Relaxed structures from a DFT study of these cases:
- a single Ir adatom on Si(111), with one H on each top Si atom
- a 2-atom Ir cluster on Si(111), with one H on each top Si atom
- a 3-atom Ir cluster on Si(111), with one H on each top Si atom

They can include metastable forms and reference structures, such as a clean host or a free molecule. Learned potentials proposed many of the starting structures, and made any amorphous part.

A slab (H18IrSi54), relaxed in r2SCAN+rVV10 with the first 27 atoms held:
73
Lattice="11.531 0 0 -5.7655 9.9861 0 0 0 28.5" pbc="T T F"
H 1.922 1.11 2
H 5.766 1.11 2
H 9.609 1.11 2
H 0 4.438 2
H 3.844 4.438 2
H 7.687 4.438 2
H -1.922 7.767 2
H 1.922 7.767 2
H 5.766 7.767 2
Si 1.922 1.11 3.496
Si 5.766 1.11 3.496
Si 9.609 1.11 3.496
Si 0 4.438 3.496
Si 3.844 4.438 3.496
Si 7.687 4.438 3.496
Si -1.922 7.767 3.496
Si 1.922 7.767 3.496
Si 5.766 7.767 3.496
Si 0 0 4.28
Si 3.844 0 4.28
Si 7.687 0 4.28
Si -1.922 3.329 4.28
Si 1.922 3.329 4.28
Si 5.766 3.329 4.28
Si -3.844 6.657 4.28
Si 0 6.657 4.28
Si 3.844 6.657 4.28
Si -1.91 3.334 6.624
Si 1.91 3.335 6.624
Si 5.766 3.328 6.617
Si -3.832 6.66 6.625
Si 0 6.656 6.631
Si 3.832 6.66 6.625
Si -1.92 9.972 6.627
Si 1.92 9.972 6.627
Si 5.766 9.984 6.659
Si 3.835 2.215 7.372
Si 7.697 2.215 7.372
Si -1.916 5.545 7.426
Si 1.916 5.546 7.426
Si 5.766 5.556 7.371
Si -3.835 8.868 7.437
Si 0 8.87 7.431
Si 3.835 8.868 7.437
Si 0 2.222 7.45
Si 3.848 2.258 9.7
Si 7.685 2.258 9.7
Si 5.766 5.572 9.702
Si 0.001 2.259 9.813
Si -1.909 5.531 9.78
Si 1.909 5.531 9.781
Si -3.756 8.867 9.794
Si 0 8.877 9.788
Si 3.757 8.866 9.795
Ir 0 0.065 10.506
Si 5.766 1.129 10.488
Si 3.862 4.457 10.501
Si 7.67 4.456 10.501
Si 0 4.43 10.595
Si -1.897 7.725 10.586
Si 1.897 7.725 10.586
Si 2.141 1.066 10.714
Si 9.389 1.064 10.716
Si 5.765 7.676 10.682
H 5.766 1.18 11.982
H 3.901 4.429 11.996
H 7.631 4.429 11.996
H 0 4.481 12.088
H 5.767 7.354 12.145
H -1.88 7.718 12.08
H 1.88 7.718 12.08
H 2.478 1.148 12.17
H 9.053 1.147 12.172

A slab (H18IrSi54), relaxed in PBEsol with the first 27 atoms held:
73
Lattice="11.531 0 0 -5.7655 9.9861 0 0 0 28.5" pbc="T T F"
H 1.922 1.11 2
H 5.766 1.11 2
H 9.609 1.11 2
H 0 4.438 2
H 3.844 4.438 2
H 7.687 4.438 2
H -1.922 7.767 2
H 1.922 7.767 2
H 5.766 7.767 2
Si 1.922 1.11 3.496
Si 5.766 1.11 3.496
Si 9.609 1.11 3.496
Si 0 4.438 3.496
Si 3.844 4.438 3.496
Si 7.687 4.438 3.496
Si -1.922 7.767 3.496
Si 1.922 7.767 3.496
Si 5.766 7.767 3.496
Si 0 0 4.28
Si 3.844 0 4.28
Si 7.687 0 4.28
Si -1.922 3.329 4.28
Si 1.922 3.329 4.28
Si 5.766 3.329 4.28
Si -3.844 6.657 4.28
Si 0 6.657 4.28
Si 3.844 6.657 4.28
Si -1.909 3.337 6.621
Si 1.91 3.338 6.621
Si 5.766 3.329 6.614
Si -3.832 6.662 6.622
Si 0 6.657 6.628
Si 3.832 6.662 6.622
Si -1.92 9.971 6.624
Si 1.921 9.971 6.624
Si 0 0 6.657
Si 0 2.224 7.444
Si 3.834 2.215 7.363
Si 7.697 2.215 7.363
Si -1.916 5.547 7.421
Si 1.916 5.548 7.421
Si 5.766 5.557 7.362
Si -3.836 8.869 7.432
Si 0 8.87 7.425
Si 3.836 8.869 7.432
Si 3.847 2.263 9.688
Si 7.685 2.263 9.688
Si 5.766 5.576 9.691
Si 0.001 2.263 9.803
Si -1.908 5.533 9.773
Si 1.908 5.533 9.773
Si -3.757 8.868 9.785
Si 0 8.881 9.779
Si 3.756 8.867 9.786
Ir 0 0.067 10.498
Si 5.766 1.133 10.474
Si 3.862 4.461 10.489
Si 7.669 4.461 10.489
Si 0 4.433 10.588
Si -1.896 7.727 10.576
Si 1.896 7.727 10.577
Si 2.141 1.069 10.703
Si 9.389 1.068 10.704
Si 5.765 7.679 10.672
H 5.766 1.187 11.98
H 3.901 4.432 11.995
H 7.63 4.431 11.995
H 0 4.482 12.092
H 5.765 7.355 12.146
H -1.877 7.721 12.082
H 1.876 7.721 12.082
H 2.481 1.154 12.17
H 9.048 1.152 12.171

A slab (H18IrSi54), relaxed in rev-vdW-DF2 with the first 27 atoms held:
73
Lattice="11.531 0 0 -5.7655 9.9861 0 0 0 28.5" pbc="T T F"
H 1.922 1.11 2
H 5.766 1.11 2
H 9.609 1.11 2
H 0 4.438 2
H 3.844 4.438 2
H 7.687 4.438 2
H -1.922 7.767 2
H 1.922 7.767 2
H 5.766 7.767 2
Si 1.922 1.11 3.496
Si 5.766 1.11 3.496
Si 9.609 1.11 3.496
Si 0 4.438 3.496
Si 3.844 4.438 3.496
Si 7.687 4.438 3.496
Si -1.922 7.767 3.496
Si 1.922 7.767 3.496
Si 5.766 7.767 3.496
Si 0 0 4.28
Si 3.844 0 4.28
Si 7.687 0 4.28
Si -1.922 3.329 4.28
Si 1.922 3.329 4.28
Si 5.766 3.329 4.28
Si -3.844 6.657 4.28
Si 0 6.657 4.28
Si 3.844 6.657 4.28
Si -1.909 3.337 6.632
Si 1.909 3.337 6.632
Si 5.766 3.329 6.624
Si -3.832 6.663 6.633
Si 0 6.657 6.639
Si 3.832 6.663 6.633
Si -1.921 9.971 6.635
Si 1.921 9.971 6.635
Si -5.766 9.985 6.668
Si 3.834 2.215 7.385
Si 7.697 2.215 7.385
Si -1.916 5.547 7.443
Si 1.916 5.547 7.443
Si 5.765 5.558 7.386
Si 0 8.871 7.447
Si 0 2.223 7.466
Si -3.836 8.869 7.457
Si 3.836 8.868 7.457
Si 3.848 2.263 9.719
Si 7.683 2.263 9.719
Si 5.766 5.574 9.723
Si 0.001 2.264 9.834
Si -1.908 5.532 9.805
Si 1.907 5.532 9.806
Si -3.754 8.867 9.82
Si 0 8.879 9.812
Si 3.753 8.866 9.82
Si 5.766 1.132 10.516
Si 3.862 4.459 10.532
Si 7.669 4.459 10.532
Ir -0.001 0.069 10.555
Si 0 4.432 10.631
Si -1.896 7.725 10.621
Si 1.895 7.725 10.621
Si 2.15 1.069 10.75
Si 5.765 7.674 10.72
Si 9.38 1.067 10.751
H 5.766 1.185 12.021
H 3.901 4.43 12.037
H 7.631 4.43 12.037
H 0 4.478 12.135
H -1.877 7.718 12.125
H 1.876 7.718 12.125
H 2.49 1.156 12.215
H 9.039 1.154 12.216
H 5.765 7.347 12.191

A slab (H18Ir2Si54), relaxed in r2SCAN+rVV10 with the first 27 atoms held:
74
Lattice="11.531 0 0 -5.7655 9.9861 0 0 0 28.5" pbc="T T F"
H 1.922 1.11 2
H 5.766 1.11 2
H 9.609 1.11 2
H 0 4.438 2
H 3.844 4.438 2
H 7.687 4.438 2
H -1.922 7.767 2
H 1.922 7.767 2
H 5.766 7.767 2
Si 1.922 1.11 3.496
Si 5.766 1.11 3.496
Si 9.609 1.11 3.496
Si 0 4.438 3.496
Si 3.844 4.438 3.496
Si 7.687 4.438 3.496
Si -1.922 7.767 3.496
Si 1.922 7.767 3.496
Si 5.766 7.767 3.496
Si 0 0 4.28
Si 3.844 0 4.28
Si 7.687 0 4.28
Si -1.922 3.329 4.28
Si 1.922 3.329 4.28
Si 5.766 3.329 4.28
Si -3.844 6.657 4.28
Si 0 6.657 4.28
Si 3.844 6.657 4.28
Si 11.474 0.034 6.608
Si -1.903 3.332 6.635
Si 1.927 3.321 6.638
Si 5.76 3.35 6.645
Si 0.01 6.649 6.64
Si 7.698 6.621 6.623
Si 3.846 6.652 6.637
Si -1.904 9.982 6.613
Si 1.893 9.973 6.623
Si -3.894 8.879 7.215
Si 3.846 2.206 7.425
Si 7.696 2.214 7.367
Si -1.904 5.543 7.446
Si 1.93 5.535 7.437
Si 3.818 8.874 7.407
Si 0.013 2.222 7.476
Si 5.774 5.576 7.467
Si -0.006 8.854 7.464
Si -3.511 9.202 9.425
Si 7.694 2.205 9.69
Si 3.847 2.16 9.777
Si -1.899 5.502 9.809
Si 1.964 5.482 9.793
Si 5.801 5.588 9.837
Si 0.045 8.825 9.837
Si 3.786 8.895 9.763
Si 0.011 2.165 9.868
Si -1.979 7.778 10.391
Ir 5.833 9.8 10.41
Si 5.807 1.08 10.526
Si 3.903 4.386 10.536
Si 7.703 4.391 10.528
Si 0.04 4.389 10.604
Si 1.978 7.691 10.588
Si 9.513 1.108 10.69
Si 2.187 1.004 10.984
Si 5.899 7.555 11.182
Ir -3.613 8.647 11.807
H 5.853 1.148 12.018
H 7.708 4.322 12.022
H 3.872 4.371 12.032
H 0.041 4.433 12.097
H 1.994 7.705 12.082
H 9.266 1.231 12.156
H 5.034 7.179 12.342
H -3.759 7.214 12.539
H -2.367 8.618 12.82

A slab (H18Ir2Si54), relaxed in r2SCAN+rVV10 with the first 27 atoms held:
74
Lattice="11.531 0 0 -5.7655 9.9861 0 0 0 28.5" pbc="T T F"
H 1.922 1.11 2
H 5.766 1.11 2
H 9.609 1.11 2
H 0 4.438 2
H 3.844 4.438 2
H 7.687 4.438 2
H -1.922 7.767 2
H 1.922 7.767 2
H 5.766 7.767 2
Si 1.922 1.11 3.496
Si 5.766 1.11 3.496
Si 9.609 1.11 3.496
Si 0 4.438 3.496
Si 3.844 4.438 3.496
Si 7.687 4.438 3.496
Si -1.922 7.767 3.496
Si 1.922 7.767 3.496
Si 5.766 7.767 3.496
Si 0 0 4.28
Si 3.844 0 4.28
Si 7.687 0 4.28
Si -1.922 3.329 4.28
Si 1.922 3.329 4.28
Si 5.766 3.329 4.28
Si -3.844 6.657 4.28
Si 0 6.657 4.28
Si 3.844 6.657 4.28
Si 3.828 0.011 6.629
Si 7.689 0.007 6.641
Si 9.578 3.341 6.624
Si 1.919 3.371 6.582
Si -3.824 6.632 6.632
Si 0.022 6.692 6.644
Si 3.875 6.66 6.624
Si -5.754 9.982 6.606
Si 5.745 3.285 6.701
Si -0.009 2.235 7.301
Si 5.785 5.525 7.417
Si -1.884 5.55 7.417
Si 1.952 5.576 7.415
Si -3.857 8.852 7.422
Si 3.863 8.885 7.387
Si 3.75 2.216 7.453
Si 7.706 2.204 7.494
Si -0.007 8.919 7.452
Ir 2.595 1.107 9.226
Si 0.548 2.254 9.55
Si 3.978 8.913 9.722
Si -1.791 5.51 9.762
Si 5.866 5.513 9.758
Si 2.028 5.657 9.764
Si -3.802 8.833 9.809
Si 0.035 8.975 9.817
Si 7.788 2.216 9.874
Si 0.191 4.408 10.487
Si 2.003 7.882 10.527
Si 7.803 4.454 10.559
Si -1.828 7.738 10.561
Si 5.811 7.699 10.574
Si 3.814 2.343 10.733
Si 3.92 4.672 10.747
Ir 0.121 0.4 10.762
Si 5.872 1.155 10.779
Si 9.428 0.939 11.029
Si 2.177 0.984 11.693
H 0.168 4.335 11.979
H 2.036 7.844 12.019
H 7.775 4.506 12.053
H 5.727 7.58 12.064
H -1.825 7.674 12.054
H 8.668 0.491 12.239
H 6.2 0.906 12.219
H 3.951 5.135 12.17
H -2.975 9.884 12.53

A slab (H18Ir2Si54), relaxed in PBEsol with the first 27 atoms held:
74
Lattice="11.531 0 0 -5.7655 9.9861 0 0 0 28.5" pbc="T T F"
H 1.922 1.11 2
H 5.766 1.11 2
H 9.609 1.11 2
H 0 4.438 2
H 3.844 4.438 2
H 7.687 4.438 2
H -1.922 7.767 2
H 1.922 7.767 2
H 5.766 7.767 2
Si 1.922 1.11 3.496
Si 5.766 1.11 3.496
Si 9.609 1.11 3.496
Si 0 4.438 3.496
Si 3.844 4.438 3.496
Si 7.687 4.438 3.496
Si -1.922 7.767 3.496
Si 1.922 7.767 3.496
Si 5.766 7.767 3.496
Si 0 0 4.28
Si 3.844 0 4.28
Si 7.687 0 4.28
Si -1.922 3.329 4.28
Si 1.922 3.329 4.28
Si 5.766 3.329 4.28
Si -3.844 6.657 4.28
Si 0 6.657 4.28
Si 3.844 6.657 4.28
Si 3.827 0.013 6.631
Si 7.689 0.005 6.636
Si 9.582 3.344 6.617
Si 1.919 3.373 6.585
Si -3.818 6.631 6.626
Si 0.022 6.694 6.638
Si 3.876 6.653 6.617
Si -5.75 9.981 6.608
Si 5.754 3.287 6.696
Si -0.007 2.236 7.304
Si 3.761 2.224 7.443
Si 5.79 5.53 7.406
Si -1.879 5.551 7.413
Si 1.95 5.579 7.411
Si -3.858 8.846 7.423
Si -0.008 8.918 7.447
Si 3.864 8.877 7.369
Si 7.713 2.204 7.48
Ir 2.524 1.087 9.139
Si 0.506 2.267 9.565
Si 5.872 5.523 9.742
Si 3.991 8.91 9.699
Si 7.797 2.218 9.849
Si -1.79 5.52 9.757
Si 2.028 5.674 9.758
Si -3.808 8.819 9.808
Si 0.034 8.98 9.807
Si 0.19 4.427 10.492
Si 7.806 4.456 10.541
Si 2.01 7.904 10.518
Si 3.802 2.329 10.604
Si -1.828 7.745 10.564
Si 5.793 7.691 10.612
Ir 0.112 0.348 10.705
Si 5.868 1.169 10.727
Si 3.92 4.658 10.701
Si 9.426 0.933 11
Si 2.2 0.934 11.604
H 0.165 4.366 11.997
H 7.774 4.503 12.047
H 2.048 7.868 12.022
H 5.693 7.495 12.103
H -1.814 7.664 12.068
H 8.641 0.483 12.213
H 6.172 0.955 12.191
H 3.956 5.063 12.153
H -2.854 9.799 12.34

A slab (H18Ir2Si54), relaxed in rev-vdW-DF2 with the first 27 atoms held:
74
Lattice="11.531 0 0 -5.7655 9.9861 0 0 0 28.5" pbc="T T F"
H 1.922 1.11 2
H 5.766 1.11 2
H 9.609 1.11 2
H 0 4.438 2
H 3.844 4.438 2
H 7.687 4.438 2
H -1.922 7.767 2
H 1.922 7.767 2
H 5.766 7.767 2
Si 1.922 1.11 3.496
Si 5.766 1.11 3.496
Si 9.609 1.11 3.496
Si 0 4.438 3.496
Si 3.844 4.438 3.496
Si 7.687 4.438 3.496
Si -1.922 7.767 3.496
Si 1.922 7.767 3.496
Si 5.766 7.767 3.496
Si 0 0 4.28
Si 3.844 0 4.28
Si 7.687 0 4.28
Si -1.922 3.329 4.28
Si 1.922 3.329 4.28
Si 5.766 3.329 4.28
Si -3.844 6.657 4.28
Si 0 6.657 4.28
Si 3.844 6.657 4.28
Si 3.825 0.014 6.636
Si 7.688 0.006 6.649
Si 9.577 3.341 6.632
Si 1.924 3.37 6.591
Si -3.827 6.632 6.641
Si 3.874 6.661 6.633
Si -5.752 9.981 6.615
Si 5.743 3.281 6.71
Si 0.021 6.694 6.652
Si -0.008 2.236 7.313
Si 5.783 5.523 7.432
Si -1.885 5.551 7.432
Si 1.951 5.576 7.429
Si -3.856 8.854 7.442
Si 3.863 8.887 7.404
Si 3.749 2.215 7.485
Si 7.706 2.203 7.511
Si -0.012 8.921 7.467
Ir 2.598 1.107 9.275
Si 0.537 2.258 9.571
Si 3.978 8.923 9.747
Si -1.796 5.511 9.785
Si 5.863 5.51 9.78
Si 2.022 5.663 9.786
Si -3.808 8.828 9.839
Si 0.027 8.983 9.84
Si 7.785 2.215 9.899
Si 0.186 4.411 10.52
Si 7.8 4.454 10.591
Si -1.83 7.738 10.595
Si 5.801 7.695 10.613
Si 1.998 7.891 10.554
Ir 0.115 0.406 10.814
Si 5.867 1.16 10.816
Si 3.81 2.353 10.798
Si 3.914 4.685 10.786
Si 9.414 0.946 11.085
Si 2.171 0.992 11.778
H 0.165 4.337 12.023
H 7.773 4.509 12.096
H 5.72 7.56 12.112
H -1.819 7.669 12.098
H 2.032 7.847 12.057
H 3.946 5.166 12.214
H 8.631 0.477 12.285
H 6.203 0.899 12.262
H -2.959 9.861 12.576

A slab (H18Ir3Si54), relaxed in r2SCAN+rVV10 with the first 27 atoms held:
75
Lattice="11.531 0 0 -5.7655 9.9861 0 0 0 28.5" pbc="T T F"
H 1.922 1.11 2
H 5.766 1.11 2
H 9.609 1.11 2
H 0 4.438 2
H 3.844 4.438 2
H 7.687 4.438 2
H -1.922 7.767 2
H 1.922 7.767 2
H 5.766 7.767 2
Si 1.922 1.11 3.496
Si 5.766 1.11 3.496
Si 9.609 1.11 3.496
Si 0 4.438 3.496
Si 3.844 4.438 3.496
Si 7.687 4.438 3.496
Si -1.922 7.767 3.496
Si 1.922 7.767 3.496
Si 5.766 7.767 3.496
Si 0 0 4.28
Si 3.844 0 4.28
Si 7.687 0 4.28
Si -1.922 3.329 4.28
Si 1.922 3.329 4.28
Si 5.766 3.329 4.28
Si -3.844 6.657 4.28
Si 0 6.657 4.28
Si 3.844 6.657 4.28
Si 3.861 0.005 6.624
Si 9.568 3.335 6.609
Si -3.822 6.669 6.64
Si 0.014 6.67 6.624
Si 5.75 9.947 6.609
Si 1.912 9.981 6.597
Si 1.941 3.339 6.656
Si 5.776 3.309 6.651
Si 3.833 6.676 6.651
Si -0.03 2.202 7.279
Si 5.77 5.55 7.362
Si -1.888 5.55 7.406
Si -3.825 8.903 7.407
Si 0.006 8.879 7.439
Si 3.816 8.91 7.45
Si 3.846 2.205 7.453
Si 7.702 2.179 7.451
Si 1.912 5.557 7.453
Si -0.459 1.955 9.557
Si 5.694 5.506 9.682
Si -1.835 5.617 9.747
Si -3.739 8.915 9.748
Si 8.079 1.689 9.753
Si 3.945 2.201 9.808
Si 1.959 5.643 9.808
Si 0.023 8.888 9.8
Si 3.581 9.482 9.751
Si 5.924 1.119 10.525
Si 3.82 4.423 10.542
Si 2.012 7.897 10.524
Si 7.678 4.754 10.618
Si 6.028 7.604 10.612
Si -1.88 7.79 10.569
Ir 9.51 3.265 10.761
Ir 5.662 9.935 10.757
Si 2.347 0.966 11.057
Si 0.088 4.88 11.056
Ir 0.671 2.608 11.375
H 5.899 1.118 12.021
Si 10.287 1.5 12.046
H 3.913 4.477 12.032
H 2.001 7.875 12.02
H 7.641 5.085 12.088
H 6.271 7.421 12.089
H -1.95 7.749 12.056
H 3.15 0.422 12.2
H 0.023 5.849 12.197
H 9.774 1.202 13.416
